Calculated properties

formula; system; method; remark; result
NH3-assisted Si-O hydrolysis step in aqueous etching of SiO2 (modeled by the SiF3-OSiH3 cluster); 3 further explicit waters, etchant at 1 mol/L, associative path; ωB97M-V/C-PCM//B3LYP-D4; this method missed its lab check; "reactant-complex free energy at 25 °C, referenced to the free reactants 32.2 kJ mol⁻¹; free-energy difference at 25 °C (first intermediate, an adduct, minus separated reactants) 15.6 kJ mol⁻¹; second-intermediate free energy referenced to the free reactants (adduct, 25 °C) -32.5 kJ mol⁻¹; ΔG(TS3, Si–O formation) vs. separated reactants at 25 °C -1.8 kJ mol⁻¹; Int3 adduct free energy vs. free reactants (25 °C) -8.6 kJ mol⁻¹; ΔG_TS4 relative to the sum of the isolated reactants (transfer of 3 H, T = 25 °C) 36.7 kJ mol⁻¹"
polar orthorhombic Hf0.5Zr0.5O2 (space group 29) with a cation-site Si fraction of 6.25%; (111) film at 0% biaxial strain, one quasi-random Hf15Zr15Si2O64 cell; r2SCAN+rVV10; -; "mean net Bader charge of Si 3.30 e; mean net Bader charge of Hf 2.73 e; mean net Bader charge of Zr 2.69 e; mean net Bader charge of O -1.37 e"
cubic boron nitride; C_B center, charge 0, spin 1/2, about C3v symmetry, nucleus: B with 4 N at 1.49 to 1.58 Å, 2.82 Å from the atom with the most spin, mean of 3 alike; r2SCAN on HSE06 geometries; "this charge is never the stable one; in a test radical the isotropic part was over 25% off the all-electron value"; "isotropic hyperfine parameter a for ¹¹B -6.83 MHz; axial part b of the boron-11 hyperfine tensor (where A∥ = a + 2b) 1.10 MHz"
one Ir atom on a substrate-free 1H-WSe2 single layer with an isolated Se vacancy in the upper atomic plane of Se; at the transition state for passing through; r2SCAN+rVV10; -; E_def of the sheet 2.87 eV